Compound & Symmetry & Functional & Result \\
\hline
SiSn & F$\bar{4}$3m & PBEsol & density 4.521 g/cm³; mean distance to the nearest neighbour 2.597 Å; lattice constant a 5.997 Å; shortest distance from Sn to another atom 2.597 Å \\
As$_2$SeTe$_2$ & C2/m & PBE+D3(BJ) & density 6.283 g/cm³; mean distance to the nearest neighbour 2.622 Å; lattice constant a 14.40 Å; lattice constant b 3.936 Å; lattice constant c 9.070 Å; β of the conventional cell 95.55 ° \\